Computed values

Crystal & Case & Method & Remark & Zr 3d5/2 BE (vs. E$_{vac}$ of the adsorbate-free surface, one-point calibration to experiment) [eV] \\
\hline
bare monoclinic ZrO2(-111) & surface Zr atom (bonded to 6 O, and to C and F of the adsorbate; 1.3 Å below the adsorbate-free surface's top heavy atom) beside intact adsorbed hexafluorobutadiene, coverage 0.75 per nm² & r²SCAN ΔSCF on r²SCAN+rVV10 geometries & its lab check passed, but had no case like this; its calibration, in a metal, may not carry over; at best metastable, as a reacted form is lower; less sure for a transition metal in a compound & 186.44 \\